| compound | space group | method | energy above hull (E$_{hull}$) [meV per atom] | cohesive energy per atom [eV/atom] | D$_{calc}$ [g/cc] | energy of formation including the spin-orbit interaction [eV/atom] |
|---|---|---|---|---|---|---|
| SrHf(BO$_3$)$_2$ | R$\bar{3}$ | DFT-r2SCAN | 0.0 | 6.96 | 5.25 | -3.200 |
| Na$_2$LiIrO$_4$ | P2/m | DFT-r2SCAN | 0.0 | 4.31 | 6.06 | -1.536 |